Crystal; Space group; System; Functional; Surface energy per unit area [J/m2]
lithium metaborate(010) surface; Pca2_1, #29; -; r2SCAN; 0.78
GaSe; Pnnm; (120) surface; r2SCAN+rVV10; 0.46
Sb4B19O2N17Br5F; P1; (001) surface; r2SCAN+rVV10; 0.13
Mn2ZnSn(001) surface; Cmcm, #63; -; r2SCAN+rVV10; 1.13